Computed values

Sn2Pb3Si3 (Pm)
functional: DFT (PBEsol)
DOS near EF (about ±0.2 eV): 0.304 states/eV per atom